{"formula": "NiCu2", "sg": "Fm-3m", "case": "(110) surface, 11.4 Å film", "xc": "GGA-PBEsol", "mean nearest-neighbour (NN) spacing [Å]": 2.333, "film thickness measured between the outermost atomic centers [Å]": 9.819, "smallest interatomic separation [Å]": 2.319}
{"formula": "zirconium platinum silicide (ZrPtSi2)", "sg": "Pmn21", "case": "(100) face, 4.1 Å thick film", "xc": "GGA-PBEsol", "mean nearest-neighbour (NN) spacing [Å]": 2.500, "film thickness measured between the outermost atomic centers [Å]": 2.295, "smallest interatomic separation [Å]": 2.414}
{"formula": "platinum telluride (PtTe)", "sg": "R-3m", "case": "(11-20) face, 4.0 Å thick film", "xc": "GGA-PBE", "mean nearest-neighbour (NN) spacing [Å]": 2.495, "film thickness measured between the outermost atomic centers [Å]": 2.051, "smallest interatomic separation [Å]": 2.495}
{"formula": "Al5P2As3", "sg": "R3m", "case": "(11-20) face, 6.0 Å thick film", "xc": "GGA-PBE", "mean nearest-neighbour (NN) spacing [Å]": 2.399, "film thickness measured between the outermost atomic centers [Å]": 4.535, "smallest interatomic separation [Å]": 2.334}
{"formula": "magnesium zinc sulfide (Mg3ZnS4)", "sg": "R-3m", "case": "(11-20) face, 5.5 Å thick film", "xc": "GGA-PBEsol", "mean nearest-neighbour (NN) spacing [Å]": 2.474, "film thickness measured between the outermost atomic centers [Å]": 3.721, "smallest interatomic separation [Å]": 2.406}
{"formula": "MoSi3C4", "sg": "P3m1", "case": "(11-20) face, 4.6 Å thick film", "xc": "GGA-PBEsol", "mean nearest-neighbour (NN) spacing [Å]": 1.836, "film thickness measured between the outermost atomic centers [Å]": 3.167, "smallest interatomic separation [Å]": 1.778}
{"formula": "magnesium calcium tin sulfide (Mg2CaSn2S5)", "sg": "I4/mmm", "case": "(100) face, 8.0 Å thick film", "xc": "GGA-PBE", "mean nearest-neighbour (NN) spacing [Å]": 2.591, "film thickness measured between the outermost atomic centers [Å]": 7.078, "smallest interatomic separation [Å]": 2.438}
{"formula": "magnesium mercury selenide (MgHgSe2)", "sg": "P3m1", "case": "(11-20) face, 8.5 Å thick film", "xc": "LDA", "mean nearest-neighbour (NN) spacing [Å]": 2.527, "film thickness measured between the outermost atomic centers [Å]": 6.905, "smallest interatomic separation [Å]": 2.486}